formula	system	functional	remark	core-level Hf 4f7/2 binding energy (from the vacuum level of the adsorbate-free surface, calibrated to one measured line) [eV]
fluorinated monoclinic HfO2(001) surface with 7.6 bridging F atoms per nm²	surface Hf atom (bonded to 4 O and 2 F, and to O of the adsorbate; 0.9 Å below the adsorbate-free surface's top heavy atom) beside intact adsorbed hexafluoroacetylacetone (enol), coverage = 0.95/nm2	r2SCAN ΔSCF on r2SCAN+rVV10 geometries	its lab check passed, but had no case like this; one of several forms of this termination; the surface is metastable, as it has a lower form; its calibration, in a metal, may not carry over; at best metastable, as a reacted form is lower; less sure for a transition metal in a compound	22.48